Q: What does r2SCAN + Boltzmann transport with a constant mean free path give for Cs (cesium) (Im-3m) (r2SCAN lattice parameters and atomic positions) (remark: this method missed its lab check)?
A: The ordinary weak-field Hall coefficient at 295 K (negative if electron-like) is -7.65 ×10⁻¹⁰ m³/C.

Q: What does r2SCAN + Boltzmann transport with a constant mean free path give for sudburyite (palladium antimonide) (r2SCAN lattice parameters and atomic positions) (remark: this method missed its lab check)?
A: The ordinary weak-field Hall coefficient at 295 K (negative if electron-like) (field along a) is -0.416 ×10⁻¹⁰ m³/C, the ordinary weak-field Hall coefficient at 295 K (negative if electron-like) (field along c) is -2.03 ×10⁻¹⁰ m³/C and the ordinary weak-field Hall coefficient at 295 K (negative if electron-like) (averaged over directions) is -0.953 ×10⁻¹⁰ m³/C.